Calculated properties

[DFT (PBEsol)] CuAu-type BiLi (remark: not checked against measurements): Sharvin conductance per unit area through the (001) plane = 0.479 ×10¹⁵ S/m², Sharvin conductance per unit area through the (100) plane = 0.775 ×10¹⁵ S/m², Sharvin conductance per unit area through the (110) plane = 0.877 ×10¹⁵ S/m², Sharvin conductance per unit area through the (101) plane = 0.735 ×10¹⁵ S/m², Sharvin conductance per unit area through the (111) plane = 0.851 ×10¹⁵ S/m², ballistic conductance per area, mean over all planes = 0.768 ×10¹⁵ S/m²
[r2SCAN + spin-orbit coupling] L12 Pd3Ti (Pm-3m), r2SCAN-optimized geometry: Sharvin conductance per unit area through the (001) plane = 0.232 ×10¹⁵ S/m², Sharvin conductance per unit area through the (110) plane = 0.237 ×10¹⁵ S/m², Sharvin conductance per unit area through the (111) plane = 0.236 ×10¹⁵ S/m²
[LAK] Ni2BaSi2 (Cmcm), DFT-r2SCAN optimised structure, b_0 < a_0 < c_0: Sharvin conductance per unit area through the (111) plane = 0.302 ×10¹⁵ S/m²
[r2SCAN + spin-orbit coupling] LuNiGe (Pnma), r2SCAN structure, axes b < a < c: Sharvin conductance per unit area through the (001) plane = 0.342 ×10¹⁵ S/m², Sharvin conductance per unit area through the (100) plane = 0.408 ×10¹⁵ S/m², Sharvin conductance per unit area through the (010) plane = 0.609 ×10¹⁵ S/m², Sharvin conductance per unit area through the (110) plane = 0.553 ×10¹⁵ S/m², Sharvin conductance per unit area through the (101) plane = 0.385 ×10¹⁵ S/m², Sharvin conductance per unit area through the (011) plane = 0.560 ×10¹⁵ S/m²
[DFT (r2SCAN)] HgCa2 (Pnma), DFT-r2SCAN optimised structure, b_0 < a_0 < c_0: Sharvin conductance per unit area through the (111) plane = 0.385 ×10¹⁵ S/m²
[LAK] C49 TiSi2 (Cmcm), r2SCAN-optimized geometry with lattice parameters a < c < b: Sharvin conductance per unit area through the (001) plane = 0.382 ×10¹⁵ S/m², Sharvin conductance per unit area through the (100) plane = 0.365 ×10¹⁵ S/m², Sharvin conductance per unit area through the (010) plane = 0.216 ×10¹⁵ S/m², Sharvin conductance per unit area through the (110) plane = 0.358 ×10¹⁵ S/m², Sharvin conductance per unit area through the (101) plane = 0.383 ×10¹⁵ S/m², Sharvin conductance per unit area through the (011) plane = 0.375 ×10¹⁵ S/m²
[r2SCAN + spin-orbit coupling] In3AgZr5 (P6_3/mcm), r2SCAN-optimized geometry: Sharvin conductance per unit area through the (0001) plane = 0.597 ×10¹⁵ S/m², Sharvin conductance per unit area through the (10-10) plane = 0.280 ×10¹⁵ S/m², Sharvin conductance per unit area through the (11-20) plane = 0.279 ×10¹⁵ S/m², Sharvin conductance per unit area through the (10-11) plane = 0.508 ×10¹⁵ S/m²
[DFT (r2SCAN)] Pt3Ge (I4/mcm), r2SCAN structure (remark: the lattice has imaginary phonons at 295 K in one or more functionals): Sharvin conductance per unit area through the (001) plane = 0.120 ×10¹⁵ S/m², Sharvin conductance per unit area through the (100) plane = 0.135 ×10¹⁵ S/m², Sharvin conductance per unit area through the (110) plane = 0.125 ×10¹⁵ S/m², Sharvin conductance per unit area through the (101) plane = 0.133 ×10¹⁵ S/m², Sharvin conductance per unit area through the (111) plane = 0.129 ×10¹⁵ S/m²
[r2SCAN + spin-orbit coupling] Cu4Zr3Si4 (Immm), crystal structure from r²SCAN, cell edges a, b, c in order of increasing length: Sharvin conductance per unit area through the (001) plane = 0.392 ×10¹⁵ S/m², Sharvin conductance per unit area through the (100) plane = 0.359 ×10¹⁵ S/m², Sharvin conductance per unit area through the (010) plane = 0.485 ×10¹⁵ S/m², Sharvin conductance per unit area through the (110) plane = 0.396 ×10¹⁵ S/m², Sharvin conductance per unit area through the (101) plane = 0.357 ×10¹⁵ S/m², Sharvin conductance per unit area through the (011) plane = 0.464 ×10¹⁵ S/m²
[hybrid DFT (HSE06)] LaIrSi (P213), r2SCAN structure: Sharvin conductance per unit area through the (001) plane = 0.204 ×10¹⁵ S/m², Sharvin conductance per unit area through the (110) plane = 0.218 ×10¹⁵ S/m², Sharvin conductance per unit area through the (111) plane = 0.227 ×10¹⁵ S/m²
[DFT (r2SCAN)] GaPt2 (Pmma), r²SCAN geometry, b < c < a setting: Sharvin conductance per unit area through the (001) plane = 0.0993 ×10¹⁵ S/m², Sharvin conductance per unit area through the (100) plane = 0.125 ×10¹⁵ S/m², Sharvin conductance per unit area through the (010) plane = 0.156 ×10¹⁵ S/m², Sharvin conductance per unit area through the (110) plane = 0.157 ×10¹⁵ S/m², Sharvin conductance per unit area through the (101) plane = 0.106 ×10¹⁵ S/m², Sharvin conductance per unit area through the (011) plane = 0.147 ×10¹⁵ S/m²
[LAK] RhNb (P4/mmm), r2SCAN-optimized geometry (remark: the lattice has imaginary phonons at 295 K in one or more functionals): Sharvin conductance per unit area through the (001) plane = 1.16 ×10¹⁵ S/m², Sharvin conductance per unit area through the (100) plane = 1.18 ×10¹⁵ S/m², Sharvin conductance per unit area through the (110) plane = 1.27 ×10¹⁵ S/m², Sharvin conductance per unit area through the (101) plane = 1.31 ×10¹⁵ S/m², Sharvin conductance per unit area through the (111) plane = 1.33 ×10¹⁵ S/m²